When rock-salt zirconium mononitride is calculated with DFT-PBE, the density of states within about 0.2 eV of the Fermi level is 0.334 states/eV per atom and the mean Fermi velocity is 10.25 10⁵ m/s. We ran DFT-PBE on SnTi2 in P6_3/mmc, hexagonal (remark: doubtful) and found that its density of states within about 0.2 eV of the Fermi level is 0.604 states/eV per atom. When Nb2WMo2 in R-3m (-2% biaxial strain in the (0001) plane) is calculated with LAK, the density of states within about 0.2 eV of the Fermi level is 0.477 states/eV per atom. When MgZn2 in Fd-3m, cubic (at the lattice parameters of MgCu2) is calculated with DFT-PBE, the density of states within about 0.2 eV of the Fermi level is 0.182 states/eV per atom. When RuCo2NiSi4 in R-3m is calculated with BLYP, the density of states within about 0.2 eV of the Fermi level is 0.397 states/eV per atom. We ran DFT (r2SCAN) on cesium silver bismuth chloride in P4/mmm, tetragonal (at a pressure of 6 GPa) and found that its density of states within about 0.2 eV of the Fermi level is 0.101 states/eV per atom. When In2Ni3 in R-3m, rhombohedral (sheared by +2.4% between the [11-20] and [1-100] axes) is calculated with DFT-PBE, the density of states within about 0.2 eV of the Fermi level is 0.509 states/eV per atom, the energy relative to the unstrained cell is 1.405 meV/atom and the shear stress is 1.200 GPa. We ran DFT-PBEsol on B20 manganese monosilicide in P2_13, cubic (-0.5% (001) biaxial strain) and found that its density of states within about 0.2 eV of the Fermi level is 0.661 states/eV per atom, its spin polarisation near the Fermi level is -46.16 % and its largest spin moment on one atom is 1.012 μB. Measurements on unstrained MnSi (B20, P213) find an ordered moment of 0.4 μB (for Mn, approximate, helical ordered state).